| crystal | space group | functional | electron density of states mass [m_e] | effective density of conduction states at 300 K [per cm³] | distance to the next conduction band of its spin [eV] | distance to the conduction bottom of the other spin [eV] | hole density of states mass [m_e] | effective density of valence states at 300 K [per cm³] |
|---|---|---|---|---|---|---|---|---|
| Cs2Fe2Br7 | Cm | r2SCAN+U+rVV10 | 9.9 | 7.8e+20 | 0.15 | 2.66 | 13 | 1.1e+21 |